α-cristobalite SiO2(101) with 4.9 single silanols per nm², band of the umbrella of CH3 bonded to N (one mode per cell) at the reacting site after the step O-HfCl3* + MeNH2 → O-HfCl2(NHMe)* + HCl (earlier: HfCl4 binds at O-H and loses Cl as HCl), 1.6 nm² cell by PBEsol (remark: not checked against measurements; another conformer than in r2SCAN+rVV10; the product may have lower forms) => infrared intensity (per cell, field normal to the surface) 0.3 km/mol